Computed values

## monoclinic Ca$_{2}$N$_{2}$I(0 1 0) [C2/c], d$_{slab}$ = 8.1 Å
DFT-PBEsol results
ionization energy: 2.98 eV

## Cu2ZnGeS2TeSe [P1, No. 1]
DFT-HSE06 results
calculated bandgap energy: 1.08 eV

## Ga4TeS3 [Cm], sheet, 1 layer
HSE06+D3 results
cleavage energy: 0.19 J/m2

## BaHBr2 [P2/m], neutral O interstitial, 32-atom cell, from the pure elements
PBEsol+D3(BJ) results
remark: doubtful: it includes the strain energy of another functional's geometry
energy of formation: -3.09 eV

## rhombohedral CdAt$_{2}$ [R$\bar{3}$m], 2D sheet, 4 monolayers
TASK results
remark: doubtful
CBM effective mass: 0.46 m₀

## triclinic Pb$_{2}$ZnSnSe$_{2}$Te$_{2}$ [P$\bar{1}$]
MACE-MPA-0 (machine-learned potential) results
cell volume per atom: 29.5 Å^3/atom

## tetragonal ordered Mg$_{0.4}$Zn$_{0.6}$S(1 0 0) [I$\bar{4}$m2], d$_{slab}$ = 3.9 Å
DFT-HSE06 results
calculated minimum direct band gap: 4.139 eV

## rock-salt ruthenium monohydride(1 1 0), d$_{slab}$ = 11.2 Å
vdW-DF3-opt2 results
electron work function: 4.67 eV

## ScZrS [P4/nmm], (100) surface, 3.6 Å film
AM05 results
electron work function: 2.82 eV

## trigonal ZrW$_{2}$Cr$_{3}$N$_{6}$ [P312]
MACE-MPA-0 (machine-learned potential) results
formation enthalpy: -0.50 eV atom⁻¹

## hexagonal AuRhO$_{2}$(10$\bar{1}$0) [P6$_{3}$/mmc], d$_{slab}$ = 13.3 Å
r2SCAN+D3(BJ) results
surface energy γ: 1.48 J/m2

## orthorhombic IrPdGe$_{2}$(1 0 0) [Pmn2$_{1}$], d$_{slab}$ = 3.6 Å
DFT-PBEsol results
electron work function: 4.73 eV